Simulation summary

EtCp loss from adsorbed Al(CH<sub>3</sub>CH(CH<sub>2</sub>)CH<sub>3</sub>)(EtCp) to give Al(CH<sub>3</sub>CH(CH<sub>2</sub>)CH<sub>3</sub>)* + EtCp* on Al/Ru-terminated RuAl(110)
functional: rev-vdW-DF2
remark: this method puts whole depositions too far uphill; an adsorbate's ring lies on the surface, and has nearly left its metal
reaction energy at infinite separation of the adsorbed species: -0.38 eV

clean platinum (111) surface, reaction ZnEt* → Zn* + Et* (further dissociation; following ZnEt2 → ZnEt* + Et*; the grafted Zn is bonded to three Pt of the surface), 1.07 nm² surface cell
functional: RPBE//r²SCAN+rVV10
remark: not checked against measurements; its electronic state is in doubt
energy change of the reaction: 0.35 eV

SiH<sub>2</sub>I<sub>2</sub>(ads) → SiHI<sub>2</sub>(ads) + H(ads) on NiSi<sub>2</sub>(111) (Si termination, Ni precoverage 15.6 nm⁻²), surface cell area 1.15 nm²
functional: r²SCAN+rVV10//rev-vdW-DF2
remark: not checked against measurements; an adsorbed state may be short-lived; it may split as it lands
reaction energy at infinite separation of the adsorbed species: -0.09 eV

the reaction TiCl2* → TiCl* + Cl* on Si/Ti-terminated Ti5Si3(0001)
functional: rev-vdW-DF2
remark: this method puts whole depositions too far uphill; the program warned about an electronic state
reaction energy at infinite separation of the adsorbed species: -0.51 eV

the reaction Al(N(CH3)2)(iPr-amd)* → Al(N(CH3)2)* + iPr-amd* on Al/Cu-terminated θ-CuAl2(101), iPr-amd: N,N'-diisopropylacetamidinate
functional: optB88-vdW//rev-vdW-DF2
remark: this method puts whole depositions too far uphill
reaction energy at infinite separation of the adsorbed species: 0.71 eV

single-silanol-terminated (101) surface of α-cristobalite SiO<sub>2</sub> with a hydroxyl density of 4.9 nm⁻², etch step (*O)SiF3 + HCl(g) + NH3(g) → *OH + NH3(g) + SiClF3(g) (HCl breaking the last Si-O back bond, with NH3 as the proton's relay; once the site has reacted with 2 HF), 1.63 nm² surface cell
functional: HSE06-D3(BJ)//r²SCAN+rVV10 with a ωB97M-V cluster correction
remark: not checked against measurements
energy of the separated products relative to the separated reactants: 0.61 eV
E(adsorbed products) − E(separated reactants): -0.49 eV

the reaction Ta(CH3C(CH2)(CH3)N)(N(CH3)2)3* → Ta(N(CH3)2)3* + CH3C(CH2)(CH3)N* on N-terminated ε-TaN(10-11)
functional: r²SCAN+rVV10//rev-vdW-DF2
remark: this method puts whole depositions too far uphill
reaction energy at infinite separation of the adsorbed species: -1.18 eV

reaction OH* → H* + O* on Al/Cu-terminated η2-CuAl(001) (axes b < c < a)
functional: r²SCAN+rVV10//rev-vdW-DF2
remark: not checked against measurements
reaction energy at infinite separation of the adsorbed species: 0.08 eV

bond cleavage in adsorbed MoO(OH)Cl<sub>2</sub> yielding MoO<sub>2</sub>Cl<sub>2</sub>* + H* on the Mo/Si termination of tetragonal MoSi<sub>2</sub>(110)
functional: rev-vdW-DF2
remark: this method puts whole depositions too far uphill
reaction energy at infinite separation of the adsorbed species: -0.04 eV

reaction CoCp2* + H* → Co(Cp)* + CpH* on Co(0001)
functional: r²SCAN+rVV10//rev-vdW-DF2
remark: this method puts whole depositions too far uphill
reaction energy at infinite separation of the adsorbed species: -1.10 eV

CH<sub>3</sub>OH* + Br* → CH<sub>3</sub>O* + HBr* on W(110)
functional: r²SCAN+rVV10//rev-vdW-DF2
remark: not checked against measurements
reaction energy at infinite separation of the adsorbed species: 1.12 eV

CH<sub>2</sub>NH(ads) → CHNH(ads) + H(ads) on Al-terminated D023-ZrAl<sub>3</sub>(110)
functional: RPBE//rev-vdW-DF2
remark: not checked against measurements
reaction energy at infinite separation of the adsorbed species: 0.14 eV

reaction cyclo[CH(SiCl)CHCHCHCH]* → (Cp)* + SiCl* on Si-terminated Mo<sub>5</sub>Si<sub>3</sub>(110)
functional: RPBE//rev-vdW-DF2
remark: not checked against measurements
reaction energy at infinite separation of the adsorbed species: 0.43 eV

amorphous SiO_x (x = 1.75) in a supercell of composition Si<sub>40</sub>O<sub>70</sub>, reaction Si-O + HCl → Si-Cl + H-O of one molecule with one Si-O bond, at a typical Si–O–Si linkage of 137°, breaking bond 1.63 Å, target Si bonded to 4 O, leaving O to 2 Si
functional: rev-vdW-DF2 on r²SCAN+rVV10 geometries
remark: the same calculation in r2SCAN+rVV10 missed its lab check on reaction energies; the glass is a bond-switching model
energy change on reaction, starting from the free gas and the gas-free glass (negative when favoured): 0.89 eV

hydroxylated rutile SnO2(110), with 4.7 terminal OH and 4.7 bridging OH per nm², reaction O-ZnEt* + H2O → O-Zn(OH)* + C2H6 (co-reactant's ligand exchange; following O-H* + ZnEt2 → O-ZnEt* + C2H6; the grafted Zn is bonded to one O and one OH of the surface), 1.29 nm² cell
functional: rev-vdW-DF2//r²SCAN+rVV10
remark: not checked against measurements; other bonds change too; sensitive to the slab's thickness
overall reaction energy, from separated reactants to separated products: -0.76 eV
reaction energy to the adsorbed product state, referenced to the separated reactants, before desorption: -1.09 eV
product desorption energy: 0.34 eV

the reaction Ti(CH3)Cp2* → Ti(CH3)(Cp)* + (Cp)* on Si/Ti-terminated C54-TiSi2(131) (axes a < b < c)
functional: r²SCAN+rVV10//rev-vdW-DF2
remark: this method puts whole depositions too far uphill; an adsorbate's ring lies on the surface, and has nearly left its metal
reaction energy at infinite separation of the adsorbed species: -1.54 eV